Calculated properties

- interstitial In in amorphous Y2O3, +1 charge state, Fermi level at the middle of the gap, averaged over supercells using the most stable site in each: r2SCAN+rVV10 on r2SCAN geometries (remark: not checked against measurements; a learned potential made the glass; the glass settled further in some cells) insertion energy relative to bulk In 0.11 eV, solution energy relative to a free indium atom -2.54 eV
- Re (rhenium) (P63/mmc, No. 194), vanadium at a substitutional site: DFT (r2SCAN) (remark: not checked against measurements) heat of solution of V from bulk vanadium 0.35 eV
- RuAl (Pm-3m), K on Ru's site, rich limits set by the pure elements or spontaneous vacancies, ignoring other compounds: PBEsol on r2SCAN geometries (remark: not checked against measurements; may not be converged with the cell's size) dissolution energy of K from bulk K (Ru-rich) 5.43 eV, dissolution energy of K from bulk K (Al-rich) 4.17 eV
- amorphous TiSi2O6, one HCl molecule, at one cell's lowest site, centred 2.96 Å from the nearest atom of the undisturbed glass, closest contact H to O 1.66 Å: r2SCAN on r2SCAN+rVV10 geometries (remark: not checked against measurements; a learned potential made the glass; for the intact gas, which may also react with the glass) solution energy (relative to the free gas, negative if bound) -0.29 eV
- amorphous-phase GeSe2, one HF molecule, most favorable site in one cell, center to nearest glass atom 2.66 Å before insertion, shortest contact after insertion 2.13 Å for H–Se: r2SCAN+rVV10 (remark: not checked against measurements; a learned potential made the glass) solution energy (relative to the free gas, negative if bound) -0.45 eV, zero-point correction to the dissolution energy 0.05 eV
- AlTi2C (P63/mmc, No. 194), Fe in an interstitial position (Fe_i): RPBE on r2SCAN geometries (remark: not checked against measurements) heat of solution of Fe from bulk iron 1.26 eV
- an extra In atom in densified amorphous SiO2, charge +1, Fermi level at mid-gap, mean over cells' lowest sites: HSE06 on r2SCAN geometries (remark: not checked against measurements; the glass is a bond-switching model) solution energy relative to a free indium atom -1.85 eV
- Ti3SiC2 (P63/mmc), Ga on C's site: RPBE on r2SCAN geometries (remark: not checked against measurements) solution energy of Ga relative to bulk Ga and diamond 4.44 eV
- ZrC (Fm-3m), Sn on Zr's site: PBEsol on r2SCAN geometries (remark: not checked against measurements) Sn impurity formation energy, referenced to bulk Sn and bulk Zr 5.80 eV
- interstitial Co in amorphous Al2SiO5, charge state 0, averaged over the lowest-energy site in each cell: HSE06 on r2SCAN geometries (remark: not checked against measurements; a learned potential made the glass) solution energy relative to a free cobalt atom -0.98 eV
- TiC (Fm-3m), Nb on Ti's site, rich limits set by the pure elements or spontaneous vacancies, ignoring other compounds: optB86b-vdW on r2SCAN geometries (remark: not checked against measurements) dissolution energy of Nb from bulk Nb (Ti-rich) -0.81 eV, dissolution energy of Nb from bulk Nb (C-rich) -1.67 eV
- IrAl (Pm-3m), Bi on Ir's site: PBEsol on r2SCAN geometries (remark: not checked against measurements; may not be converged with the cell's size) Bi impurity formation energy, referenced to bulk Bi and bulk Ir 6.11 eV